DFT results

Formula; Symmetry; Case; Method; Remark; Work function [eV]
In4AsSb3(010); C2/m; 10.4 Å film; HSE06; -; 4.55
TiSc4Sb5(110); I4/mmm; 11.5 Å film; HSE06; -; 4.04
Mo2S3Te; -; Re replacing Mo (ReMo) (next to 4 S and 2 Te) in a sheet, 1 in 12; EV93; doubtful; 4.22
Ti4NbGe3; I4/mcm; (101) surface, 11.3 Å film; HSE06; -; 3.79
IrRuSrSi2(100); I-4m2; 8.3 Å film; r2SCAN; -; 4.01
AgZrHf(110); P4/mmm; 9.0 Å film; MS0; -; 3.70
AlCr4V; -; (101)-cut slab, about 8 Å thick, with Mn for the outermost Cr; PBEsol; doubtful; 4.25
Rh2Mg2Sr(100); P4/mbm; 7.8 Å film; HSE06; -; 3.75
Zr2Se3Te; -; neutral Se-on-Te antisite in a sheet, 36-atom cell; PBEsol; -; 5.11
ZrRuIrAl; F-43m; (110) surface, 4.4 Å film; PBEsol; -; 4.28
Zn4Ba3Ge2(110); C2/m; 12.4 Å film; PBEsol; -; 3.16
Ni3Sn-type AlLa3(0001); -; 10.7 Å film; PBEsol; -; 3.25
Rh2MoTi3(10-10); P-3m1; 11.3 Å film; HSE06; -; 3.49
AlAu2Zr(10-10); P63/mmc; 3.8 Å film; MS-B86bl; -; 3.86
PtCo2Fe(110); P4mm; 7.4 Å film; MVS; -; 4.73
Ta3Mo2; I4/mmm; (110) surface, 9.1 Å film; HSE06; -; 4.78
AgCuO2; P21/c; (001) surface, 4.8 Å film; r2SCAN; -; 5.79
CoMnS3; P21/m; (100) surface, 22.6 Å film; r2SCAN; doubtful; 5.60
GaZnIr2(110); P4/mmm; 6.4 Å film; TM; -; 4.96
Au2PdMg4(0001); R-3m; 21.9 Å film; HSE06; -; 3.45
FeMn3; -; (0001)-cut slab, about 12 Å thick ({0001} on the underlying hexagonal axes), with Co for the outermost Fe; HSE06; -; 4.81
Pd4W(10-11); R-3m; 9.5 Å film; WC; -; 4.67
AlGa2MgCa; -; (100)-cut slab, about 11 Å thick, with Sn for the outermost Al; HISS; -; 4.04
Pd2TiZr; -; (110)-cut slab, about 13 Å thick (on the ordered crystal's own axes), with Ni for the outermost Pd; HSE06; -; 3.60